Simulation summary

compound & symmetry & method & remark & net magnetization [μB per atom] \\
\hline
Mn$_{2}$ZnO$_{4}$ & No. 70 & r²SCAN & - & 0.00 \\
Nb$_{2}$SrBaO$_{6}$ & No. 123 & r²SCAN & - & 0.00 \\
NaBeSb & P-6m2 & r²SCAN & - & 0.00 \\
AgV$_{2}$O$_{10}$P$_{2}$ & No. 14 & r²SCAN+U & the magnetic order is undecided & 0.07 \\
BaRuGe4 & I4/mcm & r²SCAN & - & 0.00 \\
Ca$_{3}$GeO$_{5}$ & No. 186 & r²SCAN & - & 0.00 \\
Bi$_{2}$Ba$_{5}$O$_{9}$Br$_{2}$ & No. 155 & PBEsol & - & 0.00 \\
Rb2LaLuO4 & P2/m & r²SCAN & - & 0.00 \\
Rh$_{2}$Eu$_{2}$Ge & No. 71 & PBE & - & 2.71 \\
Bi2Po2Te & R-3m & r²SCAN+D4 & - & 0.00 \\
RuCoBaH$_{6}$ & No. 9 & r²SCAN & - & 0.00 \\
AlMnSi & No. 99 & PBE & - & 0.01 \\